cadmium zinc mercury oxide (Cd₃ZnHg₂O₆) (C2/m) by HSE06 => calculated E_gap 1.81 eV
intermetallic WPt₁₂(001) surface (Im-3), d_slab = 7.4 Å by HSE06 => calculated E_gap 0.00 eV
CdSn3Se4 (R-3m) by HISS => calculated E_gap 0.26 eV
tungsten selenide (WSe₃) (Cmcm) by HSE06 => calculated E_gap 0.00 eV
mercury zinc sulfide (HgZnS₂) (Pna2₁), (010) surface plane, d_slab = 11.9 Å by HSE06 => calculated E_gap 2.32 eV
barium cobalt nitride (Ba₂CoN₂) (C2/m), (010) surface plane, d_slab = 5.6 Å by r²SCAN => calculated E_gap 0.00 eV
intermetallic TiTa₂W₈(100) surface (C2/m), d_slab = 15.6 Å by vdW-DF3-opt1 => calculated E_gap 0.00 eV
barium lanthanum silver sulfide (BaLaAgS₃) (P2₁/m) by PBEsol => calculated E_gap 1.34 eV
Sn₄Si₃Ge (P3m1) by OFR2 => calculated E_gap 0.22 eV
WCl4 (C2/m) by PBE0-1/3 => calculated E_gap 2.42 eV
intermetallic Sc₅IrZn₄ (P4/mmm) by HSE06 => calculated E_gap 0.00 eV
intermetallic NbCu₂, (110)-oriented film, around 10 Å thick, {100} surface in the parent cubic setting, substitutional Co on the outermost Cu sites by r²SCAN => calculated E_gap 0.00 eV
PbBiO2F (P21/m), (010) surface, 7.7 Å film by LDA => calculated E_gap 2.86 eV
NiHf₂GeSi (C2/m) by r2SCAN+rVV10 => calculated E_gap 0.00 eV
MgRb₂ClBr₃ (Immm) by r2SCAN+D3(BJ) => calculated E_gap 4.90 eV
Ga₂HgPo₄(101) surface (I-42m), d_slab = 11.0 Å by HSE06 => calculated E_gap 1.09 eV
Zn₅SSe₂Te₂ (I-4m2) by PBEsol => calculated E_gap 1.03 eV
Sr₃SiCl₂(100) surface (Immm), d_slab = 12.2 Å by HISS => calculated E_gap 0.67 eV
Ga₂B₂As₃Sb (P1) by HSE06 => calculated E_gap 0.44 eV
CsKNa2Mg4Bi4 (I4mm) by GW (G0W0@r2SCAN) => calculated E_gap 0.94 eV
magnesium chromium oxide (Mg₂Cr₂O₇) (C2/m) by HSE06 => calculated E_gap 1.01 eV
hcp Sn (P63/mmc), (0001) surface, 10.7 Å film by r²SCAN => calculated E_gap 0.00 eV [experiment: bulk Sn (α (gray tin)): band gap 0.0 eV]
Ga4AlN2AsP2 (Pm) by vdW-DF-C09 => calculated E_gap 0.00 eV
SnSiO4 (P63) by DD-RSH-CAM => calculated E_gap 8.19 eV